DFT results

According to hybrid DFT (HSE06), CdLa3O in Pm-3m has a volume of 26.4 Å³/atom. According to DD-RSH-CAM, InGa2N3 in I-4m2 (+3% uniaxial strain along [001]) (remark: doubtful: the k-mesh, or the interpolation on it, may be too coarse) has a theoretical band gap of 1.64 eV.